Calculated properties

With B3LYP-D4/C-PCM with 12 explicit outer waters, we obtain for [Fe(C2H3N3)2(OH)(H2O)3]²⁺(aq) (octahedral, sextet, ligand bound by 2 ring N, protonated at ring N ×2; ligand, in any protonation state: 1,2,4-triazole) a mean bond length from Fe to the ligand's ring N of 2.140 Å, a mean bond length from Fe to hydroxide of 1.855 Å, a mean bond length from Fe to water of 2.120 Å, a number of hydrogen bonds donated to the outer waters of 8 and a number of hydrogen bonds accepted from the outer waters of 2.